LaCo [R-3m] by r2SCAN+rVV10 -> universal elastic anisotropy index 0.71
CdIn4As4Se [R3m], Se vacancy by DD-RSH-CAM -> trap level E_t − E_v (0/2+) 0.29 eV, trap depth E_c − E_t (0/2+) 0.24 eV
B-type Sc2O3 [C2/m], Al on Sc's site, site 4i at 0.47 0 0.18, in the growth that favours it most by r2SCAN with HSE06 band edges -> defect formation enthalpy with the Fermi energy at midgap 0.88 eV
monoclinic BiCs₃F₇ [Cm] by r2SCAN shifted to the HSE06 gap -> Δn (long-wavelength limit) 0.057, double refraction for 589 nm light 0.032, E_onset (direct absorption, α = 1/μm) 1.48 eV
Cu2CdGeSe2S2 [Fmm2], holes by HSE06 + SOC -> thermoelectric power (TEP) at 900 K with doping of 1e+18 per cubic centimetre 722 uV/K, thermoelectric power (TEP) at 900 K with doping of 1e+19 per cubic centimetre 528 uV/K, thermoelectric power (TEP) at 900 K with doping of 1e+20 per cubic centimetre 335 uV/K, thermoelectric power (TEP) at 900 K with doping of 1e+21 per cubic centimetre 165 uV/K
monoclinic SnCdAg₂SeS₃ [Cm], F on the Se site by DFT-HSE06 (remark: further charges may be stable) -> trap level E_t − E_v (-/+) 1.06 eV, trap depth E_c − E_t (-/+) 0.06 eV
monoclinic Y₃ONS₂ [C2/m], N antisite on the S site, site 4i at 0.22 0 0.15, in the growth that favours it most by r2SCAN with HSE06 band edges -> defect formation enthalpy with the Fermi energy at midgap 2.04 eV
Rb4CmF10 [P-1] by DFT-r2SCAN -> effective density of states for holes at T = 300 K 1.3e+21 per cm³, spacing between the uppermost valence band and the next one of like spin 0.01 eV, energy separation between the spin-up and spin-down valence-band maxima 0.29 eV
tetragonal BaSrTi₂O₆(100) [perovskite (110)]/orthorhombic PtO₂(100) by r2SCAN+rVV10 with HSE06 band edges -> valence band step from PtO₂ to BaSrTi₂O₆ -1.19 eV, conduction band step from PtO₂ to BaSrTi₂O₆ 0.05 eV
tetragonal ordered Hf₀.₅Zr₁.₅Pt [P4mm] by DFT-r2SCAN -> electric field gradient V_zz at Hf 12.2 ×10²¹ V/m², Hf NQCC (absolute value) 995 MHz, highest Hf NQR frequency 213 MHz
Y4IrCu3 [Pmm2], 193Ir Mössbauer spectrum by DFT-r2SCAN -> nuclear quadrupole splitting of Ir -2.58 mm/s, electric field gradient V_zz at Ir -16.5 ×10²¹ V/m², asymmetry parameter η of the Ir EFG tensor 0.29
monoclinic SnCrO₄ [C2/m] by r2SCAN+U shifted to the HSE06 gap -> optical absorption coefficient for vertical transitions at a wavelength of 589 nm 11 per μm
RbBrCl2 [R-3m] by r2SCAN+rVV10 shifted to the HSE06 gap -> E_onset (direct absorption, α = 10/μm) 4.37 eV
rhombohedral Al₂SrAs₂O₇ [R32] by DFT-r2SCAN -> 1D u_rms(Sr) at 0 K 0.044 Å, 1D u_rms(Al) at 0 K 0.046 Å, 1D u_rms(As) at 0 K 0.040 Å, 1D u_rms(O) at 0 K 0.062 Å
hexagonal BiTi [P6₃/mmc] by DFT-r2SCAN -> universal elastic anisotropy index 2.6
tetragonal Bi₂OS₂(001)/cubic SrN₂O₆(100) by r2SCAN+rVV10 with HSE06 band edges -> valence band step from SrN₂O₆ to Bi₂OS₂ 4.33 eV, conduction band step from SrN₂O₆ to Bi₂OS₂ -0.79 eV
HgCd2SeS2 [Cmc21] by r2SCAN+rVV10 -> 1D u_rms(Hg) at 0 K 0.048 Å, 1D u_rms(Cd) at 0 K 0.048 Å, 1D u_rms(Se) at 0 K 0.047 Å, 1D u_rms(S) at 0 K 0.054 Å
triclinic Nd₂CuS₂O₁₄Te₂ [P1̄], at 600 K by DFT-r2SCAN -> κ_ph ∥ a 1.7 W/(m·K), κ_L,b 1.1 W/(m·K), c-axis lattice thermal conductivity 1.2 W/(m·K)
orthorhombic Pt₃Rh₂Ta₃ [Immm] by DFT-r2SCAN -> asymmetry parameter η of the Rh EFG tensor 0.43
trigonal InYTeO₆ [P3̄1c], holes by HSE06 + SOC (remark: The holes are so heavy that they may hop rather than move in bands, which the calculation assumes) -> maximum S²σ/τ at 300 K 17 ×10¹⁰ W/(m K² s)
RbIn3Cr2O8(OH)6 [R-3m] by DFT-r2SCAN -> hole polaron effective mass 4.2 mₑ
monoclinic Ti₂Te₂S [P2₁/m] by DFT-r2SCAN -> Curie–Weiss temperature 54 K, spin-wave stiffness 1320 meV Å², exchange stiffness 1.1 pJ/m
orthorhombic PbRaSi₂O₆ [Cmcm], at 300 K by DFT-r2SCAN -> median mean free path of heat-carrying phonons 3.2 nm, thermal-conductivity-weighted median phonon lifetime 2.3 ps
alpha-Si₃N₄ by DFT-r2SCAN (remark: signs depend on the cell's orientation) -> frequency-doubling coefficient d31 -0.45 pm/V, frequency-doubling coefficient d33 0.44 pm/V, frequency-doubling coefficient d11 0.34 pm/V
ZrSiTe [P4/nmm] by HSE06 + SOC -> S_undoped(900 K) -9 uV/K
amorphous GeSbTe (atomic ratio Ge:Sb:Te = 39:27:34) by r2SCAN with HSE06's shift (remark: a learned potential made the glass; this method failed a lab check: Tauc gap, between like materials) -> theoretical Tauc bandgap E_g 0.221 eV
tetragonal InNiCo₂C [P4/mmm] by r2SCAN + SOC -> magnetocrystalline anisotropy K -0.78 MJ/m³, anisotropy energy E_ani -0.14 meV per magnetic atom
rhombohedral MnEuLi₃N₃ [R3̄] by r2SCAN shifted to the HSE06 gap -> optical absorption coefficient for vertical transitions at a wavelength of 589 nm 13 per μm
CsHgCl2 [I4/mmm] by r2SCAN+rVV10 -> Hg NQCC (absolute value) 79.6 MHz, highest Hg NQR frequency 39.8 MHz
P-62m TaN(11-20) on Pm-3m ScPt3(100) by r2SCAN+rVV10 -> work function of TaN minus that of ScPt₃ 0.48 eV
tetragonal InCu₂BS₄ [I4̄], neutral vacant B site, B-rich by DFT-r2SCAN (remark: ends as Cu on B's site beside a vacancy of Cu) -> formation energy E_f 1.49 eV
strontium sulfoapatite (Sr₁₀P₆O₂₄S), at 300 K by DFT-r2SCAN -> four-phonon percentage of the total scattering rate of heat-carrying phonons 24, percent of lattice heat conduction due to interband phonon tunneling 37